- Hf2TiAgN (P4/mmm): DFT-r2SCAN zz component of the Hf electric-field-gradient tensor in its principal axis system -27.8 ×10²¹ V/m², asymmetry parameter of the electric field gradient at Hf 0.02, magnitude of CQ(Hf) 2266 MHz, maximum hafnium nuclear quadrupole resonance (NQR) frequency 486 MHz, zz component of the Ti electric-field-gradient tensor in its principal axis system -8.24 ×10²¹ V/m², asymmetry parameter of the electric field gradient at Ti 0.02
- Br1 Li1 O3 (No. 4): r2SCAN+rVV10 zz component of the Li electric-field-gradient tensor in its principal axis system -0.038 ×10²¹ V/m², asymmetry parameter of the electric field gradient at Li 0.67, magnitude of CQ(Li) 0.037 MHz, maximum lithium nuclear quadrupole resonance (NQR) frequency 0.020 MHz, zz component of the Br electric-field-gradient tensor in its principal axis system -47.9 ×10²¹ V/m², asymmetry parameter of the electric field gradient at Br 0.02
- Au3 Ga1 Sn4 Sr2 (No. 115): DFT-r2SCAN zz component of the Sr electric-field-gradient tensor in its principal axis system 2.49 ×10²¹ V/m², asymmetry parameter of the electric field gradient at Sr 0.51, magnitude of CQ(Sr) 18.4 MHz, maximum strontium nuclear quadrupole resonance (NQR) frequency 3.00 MHz, zz component of the Ga electric-field-gradient tensor in its principal axis system -6.12 ×10²¹ V/m², asymmetry parameter of the electric field gradient at Ga 0.00
- Ag2 Cu1 Sr6 (No. 12): DFT-r2SCAN zz component of the Cu electric-field-gradient tensor in its principal axis system 0.83 ×10²¹ V/m², asymmetry parameter of the electric field gradient at Cu 0.34, magnitude of CQ(Cu) 4.40 MHz, maximum copper nuclear quadrupole resonance (NQR) frequency 2.24 MHz, zz component of the Ag electric-field-gradient tensor in its principal axis system -2.92 ×10²¹ V/m², asymmetry parameter of the electric field gradient at Ag 0.69
- TbRhGe2 (Immm): DFT-r2SCAN zz component of the Rh electric-field-gradient tensor in its principal axis system -6.82 ×10²¹ V/m², asymmetry parameter of the electric field gradient at Rh 0.79
- Ga7 Mg3 Pd2 (No. 166): DFT-r2SCAN zz component of the Pd electric-field-gradient tensor in its principal axis system 1.33 ×10²¹ V/m², asymmetry parameter of the electric field gradient at Pd 0.00, magnitude of CQ(Pd) 21.3 MHz, maximum palladium nuclear quadrupole resonance (NQR) frequency 6.38 MHz
- As1 S3 Tl3 (No. 160): r2SCAN+rVV10 zz component of the Tl electric-field-gradient tensor in its principal axis system -11.1 ×10²¹ V/m², asymmetry parameter of the electric field gradient at Tl 0.22, zz component of the As electric-field-gradient tensor in its principal axis system -17.9 ×10²¹ V/m², asymmetry parameter of the electric field gradient at As 0.00, magnitude of CQ(As) 135 MHz, maximum arsenic nuclear quadrupole resonance (NQR) frequency 67.3 MHz
- Cs2 K1 O2 Pt1 (No. 58): r2SCAN+rVV10 zz component of the Cs electric-field-gradient tensor in its principal axis system -13.4 ×10²¹ V/m², asymmetry parameter of the electric field gradient at Cs 0.20, magnitude of CQ(Cs) 1.11 MHz, maximum cesium nuclear quadrupole resonance (NQR) frequency 0.237 MHz, zz component of the K electric-field-gradient tensor in its principal axis system 6.35 ×10²¹ V/m², asymmetry parameter of the electric field gradient at K 0.41
- C₅H₁₀ClN₃ (No. 14): r2SCAN+rVV10 zz component of the Cl electric-field-gradient tensor in its principal axis system -1.18 ×10²¹ V/m², asymmetry parameter of the electric field gradient at Cl 0.41, magnitude of CQ(Cl) 2.33 MHz, maximum chlorine nuclear quadrupole resonance (NQR) frequency 1.20 MHz
- Cu2 Ni1 O24 P6 V3 (No. 1): r2SCAN+U zz component of the Ni electric-field-gradient tensor in its principal axis system 2.72 ×10²¹ V/m², asymmetry parameter of the electric field gradient at Ni 0.90, magnitude of CQ(Ni) 10.6 MHz, maximum nickel nuclear quadrupole resonance (NQR) frequency 5.99 MHz
- ordered TlBa₀.₅Ca₀.₅Cl₃ (No. 14): r2SCAN+rVV10 zz component of the Tl electric-field-gradient tensor in its principal axis system 4.55 ×10²¹ V/m², asymmetry parameter of the electric field gradient at Tl 0.81, zz component of the Ba electric-field-gradient tensor in its principal axis system 4.07 ×10²¹ V/m², asymmetry parameter of the electric field gradient at Ba 0.70, magnitude of CQ(Ba) 23.2 MHz, maximum barium nuclear quadrupole resonance (NQR) frequency 12.5 MHz
- Al1 F6 Li1 V1 (No. 163): r2SCAN+U zz component of the F electric-field-gradient tensor in its principal axis system -6.97 ×10²¹ V/m², asymmetry parameter of the electric field gradient at F 0.54
- RbKGa3 (I4/mmm): DFT-r2SCAN zz component of the Rb electric-field-gradient tensor in its principal axis system 2.20 ×10²¹ V/m², asymmetry parameter of the electric field gradient at Rb 0.00, magnitude of CQ(Rb) 7.11 MHz, maximum rubidium nuclear quadrupole resonance (NQR) frequency 3.55 MHz, zz component of the K electric-field-gradient tensor in its principal axis system 0.125 ×10²¹ V/m², asymmetry parameter of the electric field gradient at K 0.00
- Sc3SeS2 (Immm): DFT-r2SCAN zz component of the Se electric-field-gradient tensor in its principal axis system -3.33 ×10²¹ V/m², asymmetry parameter of the electric field gradient at Se 0.82, zz component of the S electric-field-gradient tensor in its principal axis system 0.68 ×10²¹ V/m², asymmetry parameter of the electric field gradient at S 0.42, magnitude of CQ(S) 1.15 MHz, maximum sulfur nuclear quadrupole resonance (NQR) frequency 0.589 MHz
- Hg1 Na2 Te2 (No. 72): r2SCAN+rVV10 zz component of the Na electric-field-gradient tensor in its principal axis system -0.66 ×10²¹ V/m², asymmetry parameter of the electric field gradient at Na 0.59, magnitude of CQ(Na) 1.66 MHz, maximum sodium nuclear quadrupole resonance (NQR) frequency 0.879 MHz, zz component of the Te electric-field-gradient tensor in its principal axis system -33.1 ×10²¹ V/m², asymmetry parameter of the electric field gradient at Te 0.44
- Rh2PdGe2 (P4/mbm): DFT-r2SCAN zz component of the Rh electric-field-gradient tensor in its principal axis system -1.09 ×10²¹ V/m², asymmetry parameter of the electric field gradient at Rh 0.70, zz component of the Pd electric-field-gradient tensor in its principal axis system -6.29 ×10²¹ V/m², asymmetry parameter of the electric field gradient at Pd 0.00, magnitude of CQ(Pd) 100 MHz, maximum palladium nuclear quadrupole resonance (NQR) frequency 30.1 MHz